{"formula": "*(CH3)3CNH → *(CH3)3CN + *H over Mo(111)", "xc": "optB88-vdW//rev-vdW-DF2", "remark": "not checked against measurements", "reaction energy relative to isolated adsorbed species, without coadsorbate interactions [eV]": -0.13}
{"formula": "amine-functionalized monoclinic HfO2(001) bearing 3.8 bridging NH2 and 3.8 bridging OH groups per square nanometer", "case": "S atom (bonded to H and C, and to Hf of the surface; accepting an H bond from N) of intact adsorbed EtSH, coverage 0.95 × 10¹⁴ cm⁻²", "xc": "r2SCAN on r2SCAN+rVV10 geometries", "remark": "the surface is metastable, as it has a lower form", "ground-state q_Bader(S) [e]": -0.03, "QTAIM charge of S in the presence of the core hole, including the hole's charge [e]": -0.05, "change in adsorbate Bader electron population from the ground state to the core-hole state (overestimates electron transfer)": 0.16}
{"formula": "gaseous ZnMe⁻", "case": "singlet, anion of: methylzinc", "xc": "ωB97X-D3(BJ)", "zero-point vibrational energy [eV]": 0.883, "harmonic frequency of the softest vibrational mode [cm⁻¹]": 356, "harmonic wavenumber of the highest-frequency mode [cm⁻¹]": 3049}
{"formula": "Al3Sc", "sg": "Pm-3m", "case": "slip by 1/2[110] on (001), between atomic planes 2.04 Å apart", "xc": "LDA on r2SCAN geometries", "remark": "not checked against measurements", "unstable stacking fault energy γ_usf with relaxation only normal to the slip plane [mJ/m²]": 1129, "γ-surface energy at the full slip vector, atoms relaxed only perpendicular to the slip plane [mJ/m²]": 372}
{"formula": "a-SiO2 slab with 4.1 surface OH per nm²", "case": "Mo(CO)6 adsorbed on a full inhibitor layer of butyl(dimethylamino)dimethylsilane (bound by SiMe2(nBu)(NMe2) + H* → SiC6H15* + C2H7N; 2.1 per nm²), lateral cell area: 1.45 nm²", "xc": "r2SCAN+rVV10", "remark": "one patch of a glass that a learned potential made; the slab has a lower form", "closest C···H contact, C of the molecule to H of an inhibitor [Å]": 2.61, "height of the precursor Mo atom above the topmost heavy atom of the undisturbed layer [Å]": 0.2, "net Bader charge of the adsorbed molecule [e]": -0.02}
{"formula": "HfPdGa", "sg": "P-62c", "case": "DFT-r2SCAN optimised crystal structure", "xc": "LAK", "areal ballistic conductance for transport normal to the (0001) plane [×10¹⁵ S/m²]": 0.308, "areal ballistic conductance for transport normal to the (10-10) plane [×10¹⁵ S/m²]": 0.0987, "areal ballistic conductance for transport normal to the (11-20) plane [×10¹⁵ S/m²]": 0.102, "areal ballistic conductance for transport normal to the (10-11) plane [×10¹⁵ S/m²]": 0.220}
{"formula": "wurtzite-type GaN with calcium substituted on 8.33% and zirconium on 8.33% of the cation sites", "case": "(0001) film, +2% biaxial strain, one Ga40Ca4Zr4N48 SQS, single-domain", "xc": "DFT-PBEsol", "remark": "not checked against measurements", "piezoelectric stress constant e33 [C/m²]": 1.52, "piezoelectric stress constant e31 [C/m²]": -0.30, "piezoelectric stress constant e15 [C/m²]": -0.20, "effective e31 of a clamped film [C/m²]": -0.88}
{"formula": "amorphous In-Zn oxide (In:Zn = 1:1)", "case": "O atom (bonded to 1 In and 2 Zn; 2.93 Å from the defect) at an O vacancy holding one H (charge -1; as H on metal; the missing O was bonded to 2 In and 1 Zn; nearest metals In at 1.9 Å, Zn at 2.1 Å, In at 2.2 Å, In at 3.2 Å and Zn at 3.6 Å)", "xc": "DFT (r2SCAN)", "remark": "not checked against measurements; a learned potential made the glass; the structure isn't a minimum in HSE06; it may ionize in a larger cell; metals trap two of the electrons, and in HSE06 such forms are almost never as stable as charge +1; without the cell's charged background, about 0.2 eV higher per unit of positive charge; with the core hole its sign may differ", "initial-state ΔBE(O 1s) vs. the O mean in the defect-free film [eV]": -0.30, "O 1s binding energy shift in the initial-state approximation, relative to the same atom without the defect [eV]": 0.05}
{"formula": "GaN:Lu (16.7 cat%), layered hexagonal structure with the layers fixed flat", "case": "zero pressure, one Ga40Lu8N48 SQS", "xc": "DFT-PBEsol", "remark": "not checked against measurements", "lattice parameter a [Å]": 3.411, "lattice constant c [Å]": 4.681}
{"formula": "gaseous BH3(NMe3)", "case": "name: trihydrido(trimethylamine)boron", "xc": "ωB97X-D3(BJ)", "zero-point vibrational energy [eV]": 4.243}
{"formula": "a-In-Ga-O (cation ratio In:Ga = 2:1)", "case": "Ga atom (bonded to 4 O at 1.83 to 1.88 Å), quenched structure 1, no defects", "xc": "DFT (r2SCAN)", "remark": "such values missed their lab check; a learned potential made the glass; the sign means little, as η is near 1", "nuclear quadrupole coupling constant C_Q of ⁷¹Ga [MHz]": -8.9, "asymmetry parameter of the nuclear quadrupole interaction": 0.90}
{"formula": "CaBe2Ge2-type LaIr2Si2", "case": "DFT-r2SCAN optimised crystal structure", "xc": "DFT-PBEsol", "areal ballistic conductance for transport normal to the (001) plane [×10¹⁵ S/m²]": 0.240, "areal ballistic conductance for transport normal to the (100) plane [×10¹⁵ S/m²]": 0.586, "areal ballistic conductance for transport normal to the (110) plane [×10¹⁵ S/m²]": 0.589, "areal ballistic conductance for transport normal to the (101) plane [×10¹⁵ S/m²]": 0.562, "areal ballistic conductance for transport normal to the (111) plane [×10¹⁵ S/m²]": 0.573}
{"formula": "β-Si3N4(0001) surface with OH and NH densities of 6.0 and 6.0 nm⁻², respectively", "case": "butanal adsorbed, lateral cell area: 1.50 nm²", "xc": "r2SCAN+rVV10", "remark": "the slab has a lower form", "dipole moment change per cell upon adsorption (positive end outward = positive) [e Å]": 0.79, "zero-point correction to the adsorption energy, ΔE_ZPE [eV]": 0.04, "ΔS_ads (harmonic, 250 °C, 1 bar) [J/(mol K)]": -163}
{"formula": "zinc-blende GaSb", "sg": "F-43m", "case": "interstitial O, in the lowest form on its migration path", "xc": "DFT-PBEsol", "remark": "not checked against measurements", "Ω_rel at q = 0 [Å^3]": 14.8}
{"formula": "diniobium nitride", "sg": "P-31m", "case": "Cu_i defect", "xc": "DFT (r2SCAN)", "remark": "not checked against measurements", "heat of solution of Cu from bulk copper [eV]": 4.05}
{"formula": "the Σ5 (110)/(7-10)[001] asymmetric tilt grain boundary in diamond-cubic Si", "xc": "DFT-PBEsol", "remark": "not checked against measurements", "work of separation per unit area [J/m2]": 2.69}